Q: What does optB88-vdW give for CaTaGe (calcium tantalum germanide) in P4/nmm (remark: doubtful: it includes the strain energy of another functional's geometry)?
A: The formation energy is -0.47 eV/atom.

Q: What does RPA@r2SCAN give for KNO2 in Amm2?
A: The formation energy is -0.95 eV/atom.
Measurements on KNO2 (phase not stated) find a formation enthalpy of -370.3 kJ/mol (298 K).

Q: What does DFT-PBEsol give for LiZn2InO4 (lithium zinc indium oxide) in I-42m?
A: The formation energy is -1.61 eV/atom.

Task: estimate the PET-OMat-S (machine-learned potential) result for IrNiSi2 (iridium nickel silicide) in Pmn2_1.
Answer: formation energy -0.60 eV/atom

Q: What does SevenNet-l3i5 (machine-learned potential) give for intermetallic Mg2RuGa3 in R-3m?
A: The formation energy is -0.34 eV/atom.

Task: estimate the DFT (LDA) result for TaW3Ru2 in Cmm2 (remark: doubtful: it includes the strain energy of another functional's geometry).
Answer: formation energy 0.14 eV/atom

Task: estimate the DFT-PBEsol result for intermetallic V3ZnCu in I4mm.
Answer: formation energy 0.00 eV/atom

Q: What does DFT-r2SCAN give for ZnLaPtAu in R3m?
A: The formation energy is -0.86 eV/atom.

Q: What does DFT-r2SCAN give for Sc4SnN2S in P-6m2?
A: The formation energy is -1.79 eV/atom.

Q: What does DFT-r2SCAN give for Ca2RuZn6 in P-3m1?
A: The formation energy is -0.22 eV/atom.

Task: estimate the DFT-r2SCAN result for intermetallic Y2Ir2Ag in Immm.
Answer: formation energy -0.70 eV/atom

Task: estimate the DFT-r2SCAN result for SrZnSO5 in C2/c.
Answer: formation energy -1.59 eV/atom

Task: estimate the PET-OMat-S (machine-learned potential) result for BaCo2C2 (barium cobalt carbide) in I4/mmm.
Answer: formation energy -0.02 eV/atom

Task: estimate the DFT-PBEsol result for Ba2CaTe3 (barium calcium telluride) in P-3m1.
Answer: formation energy -1.73 eV/atom

Q: What does DFT-r2SCAN give for Zr3BC3 in P4/mmm?
A: The formation energy is -0.90 eV/atom.

Task: estimate the PBEsol+D3 result for Rb2SrSnS4 (rubidium strontium tin sulfide) in I-42m.
Answer: formation energy -1.43 eV/atom

Q: What does r2SCAN+rVV10 give for intermetallic RuNi2Cu in P-6m2?
A: The formation energy is 0.14 eV/atom.

Q: What does rVV10 give for As2S2Te in R3m?
A: The formation energy is -0.14 eV/atom.

Task: estimate the PET-OMAD-S (machine-learned potential) result for TaWGeSi3 in P4mm.
Answer: formation energy -0.37 eV/atom

Q: What does RPA@r2SCAN give for AgHg2BS4 in I-4?
A: The formation energy is -0.31 eV/atom.

Task: estimate the r2SCAN+D3(BJ)-ATM result for BaCdBO3F in P-6.
Answer: formation energy -2.70 eV/atom

Q: What does MACE-MPA-0 (machine-learned potential) give for ordered Ba0.5Sr0.5HfO3 in Imm2?
A: The formation energy is -3.53 eV/atom.

Q: What does DFT-PBEsol give for SnHfO3 (tin hafnium oxide) in R3m (initial space group R3c)?
A: The formation energy is -2.56 eV/atom.

Task: estimate the PET-OMat-S+D3(BJ) (machine-learned potential) result for ordered Al0.25Ga0.75Se0.5S0.5 in Pm.
Answer: formation energy -0.68 eV/atom